DFT results

* 4H-SiC (space group P63mc), Mg on Si's site next to O on C's site, 4H polytype, charge +1, spin 1/2, on the hexagonal site of C and the quasi-cubic site of Si, about C1 symmetry, nucleus: Si with 4 C at 1.85 to 1.89 Å, 1.85 Å from the atom with the most spin, the higher in isotropic coupling's size of 2 such: r²SCAN on HSE06 geometries (remark: the isotropic part lacks core polarization) isotropic part of the ²⁹Si hyperfine tensor 25.2 MHz, anisotropic ²⁹Si hyperfine constant b (A∥ = a + 2b) -0.82 MHz